{"formula": "InGaAlP3", "sg": "P3m1", "xc": "HSEsol", "theoretical band gap [eV]": 1.9}
{"formula": "SnGeO4", "sg": "Cmmm", "case": "-0.75% uniaxial strain along [010]", "xc": "HSE06@PBE", "theoretical band gap [eV]": 2.4}